detailed balance with unit sticking on optB88-vdW//rev-vdW-DF2 run on CH3NCH2 on Mo(111) (remark: the same calculation in rev-vdW-DF2 missed its lab check on binding energies) finished: lg(k_des/s⁻¹) at T = 200 °C = -6.5, lg(k_des/s⁻¹) at T = 300 °C = -2.3, lg(k_des/s⁻¹) at T = 400 °C = 0.6
detailed balance with unit sticking on r2SCAN+rVV10//rev-vdW-DF2 run on adsorbed SiH3CH3 on Si-terminated tetragonal MoSi2(112) (remark: the same calculation in rev-vdW-DF2 missed its lab check on binding energies) finished: lg(k_des/s⁻¹) at T = 200 °C = 11.8, lg(k_des/s⁻¹) at T = 300 °C = 12.2, lg(k_des/s⁻¹) at T = 400 °C = 12.4
detailed balance with unit sticking on optB88-vdW//rev-vdW-DF2 run on Al/Co-terminated CoAl(110) with adsorbed CoH(PF3)4 (remark: the same calculation in rev-vdW-DF2 missed its lab check on binding energies) finished: lg(k_des/s⁻¹) at T = 200 °C = 10.5, lg(k_des/s⁻¹) at T = 300 °C = 11.7, lg(k_des/s⁻¹) at T = 400 °C = 12.5
detailed balance with unit sticking on optB88-vdW//rev-vdW-DF2 run on Hdmpd adsorbed on Ru(10-11), Hdmpd: 2,4-dimethyl-1,3-pentadiene (remark: the same calculation in rev-vdW-DF2 missed its lab check on binding energies) finished: lg(k_des/s⁻¹) at T = 200 °C = -9.2, lg(k_des/s⁻¹) at T = 300 °C = -4.2, lg(k_des/s⁻¹) at T = 400 °C = -0.7
detailed balance with unit sticking on r2SCAN+rVV10//rev-vdW-DF2 run on NO on Ir(111) (remark: the same calculation in rev-vdW-DF2 missed its lab check on binding energies) finished: lg(k_des/s⁻¹) at T = 200 °C = -6.6, lg(k_des/s⁻¹) at T = 300 °C = -2.6, lg(k_des/s⁻¹) at T = 400 °C = 0.2
detailed balance with unit sticking on r2SCAN+rVV10//rev-vdW-DF2 run on RuCp2 adsorbed on Ru/Si-terminated CsCl-type RuSi(110) (remark: the same calculation in rev-vdW-DF2 missed its lab check on binding energies) finished: lg(k_des/s⁻¹) at T = 200 °C = 8.9, lg(k_des/s⁻¹) at T = 300 °C = 10.1, lg(k_des/s⁻¹) at T = 400 °C = 10.9
detailed balance with unit sticking on optB88-vdW//rev-vdW-DF2 run on cyclo-[CH(CH2CH3)CH2CH2CH2CH2] on Al-terminated RuAl(100) (remark: the same calculation in rev-vdW-DF2 missed its lab check on binding energies) finished: lg(k_des/s⁻¹) at T = 200 °C = 9.8, lg(k_des/s⁻¹) at T = 300 °C = 11.0, lg(k_des/s⁻¹) at T = 400 °C = 11.7
detailed balance with unit sticking on optB88-vdW//rev-vdW-DF2 run on N2O on Co(0001) (remark: the same calculation in rev-vdW-DF2 missed its lab check on binding energies; some starts fell apart, so it may be short-lived) finished: lg(k_des/s⁻¹) at T = 200 °C = 7.7, lg(k_des/s⁻¹) at T = 300 °C = 9.2, lg(k_des/s⁻¹) at T = 400 °C = 10.2
detailed balance with unit sticking on r2SCAN+rVV10//rev-vdW-DF2 run on AlH3(N(CH3)3) adsorbed on Al/Ni-terminated NiAl(110) (remark: the same calculation in rev-vdW-DF2 missed its lab check on binding energies) finished: lg(k_des/s⁻¹) at T = 200 °C = -7.1, lg(k_des/s⁻¹) at T = 300 °C = -2.9, lg(k_des/s⁻¹) at T = 400 °C = 0.0
detailed balance with unit sticking on r2SCAN+rVV10//rev-vdW-DF2 run on SiF4 on δ-Ni2Si(100), Ni-terminated, in the b < a < c axis setting (remark: the same calculation in rev-vdW-DF2 missed its lab check on binding energies) finished: lg(k_des/s⁻¹) at T = 200 °C = 11.2, lg(k_des/s⁻¹) at T = 300 °C = 11.7, lg(k_des/s⁻¹) at T = 400 °C = 12.0
detailed balance with unit sticking on RPBE//rev-vdW-DF2 run on Al(MeCp) adsorbed on Al/Sc-terminated Al3Sc(111) (remark: the same calculation in rev-vdW-DF2 missed its lab check on binding energies) finished: lg(k_des/s⁻¹) at T = 200 °C = 4.5, lg(k_des/s⁻¹) at T = 300 °C = 6.6, lg(k_des/s⁻¹) at T = 400 °C = 8.0
detailed balance with unit sticking on RPBE//rev-vdW-DF2 run on Ni/Si-terminated NiSi(111) with adsorbed CH3CH(CH3)NCHCHNC(CH2)CH3 (remark: the same calculation in rev-vdW-DF2 missed its lab check on binding energies) finished: lg(k_des/s⁻¹) at T = 200 °C = -0.6, lg(k_des/s⁻¹) at T = 300 °C = 3.2, lg(k_des/s⁻¹) at T = 400 °C = 5.8
detailed balance with unit sticking on r2SCAN+rVV10//rev-vdW-DF2 run on atomic I adsorbed on Si-terminated C49-TiSi2(021) (axes a < c < b) (remark: the same calculation in rev-vdW-DF2 missed its lab check on binding energies) finished: lg(k_des/s⁻¹) at T = 200 °C = -16.2, lg(k_des/s⁻¹) at T = 300 °C = -11.0, lg(k_des/s⁻¹) at T = 400 °C = -7.3
detailed balance with unit sticking on rev-vdW-DF2 run on adsorbed CH3C(CH2)CH3 on Si-terminated tetragonal WSi2(112) (remark: this method missed its lab check on binding energies) finished: lg(k_des/s⁻¹) at T = 200 °C = 5.3, lg(k_des/s⁻¹) at T = 300 °C = 7.4, lg(k_des/s⁻¹) at T = 400 °C = 9.0
detailed balance with unit sticking on r2SCAN+rVV10//rev-vdW-DF2 run on CH3CHO adsorbed on Al/Rh-terminated RhAl(110) (remark: the same calculation in rev-vdW-DF2 missed its lab check on binding energies) finished: lg(k_des/s⁻¹) at T = 200 °C = 5.9, lg(k_des/s⁻¹) at T = 300 °C = 8.0, lg(k_des/s⁻¹) at T = 400 °C = 9.4
detailed balance with unit sticking on optB88-vdW//rev-vdW-DF2 run on Hhfac adsorbed on Rh(111), Hhfac: hexafluoroacetylacetone (enol) (remark: the same calculation in rev-vdW-DF2 missed its lab check on binding energies) finished: lg(k_des/s⁻¹) at T = 200 °C = -1.3, lg(k_des/s⁻¹) at T = 300 °C = 2.3, lg(k_des/s⁻¹) at T = 400 °C = 4.7
detailed balance with unit sticking on r2SCAN+rVV10//rev-vdW-DF2 run on SiF4 on the Si-terminated (111) surface of NiSi2 (remark: the same calculation in rev-vdW-DF2 missed its lab check on binding energies) finished: lg(k_des/s⁻¹) at T = 200 °C = 12.7, lg(k_des/s⁻¹) at T = 300 °C = 13.0, lg(k_des/s⁻¹) at T = 400 °C = 13.1
detailed balance with unit sticking on optB88-vdW//rev-vdW-DF2 run on SiH3Br on W(110) (remark: the same calculation in rev-vdW-DF2 missed its lab check on binding energies; some starts fell apart, so it may be short-lived) finished: lg(k_des/s⁻¹) at T = 200 °C = -10.5, lg(k_des/s⁻¹) at T = 300 °C = -5.7, lg(k_des/s⁻¹) at T = 400 °C = -2.5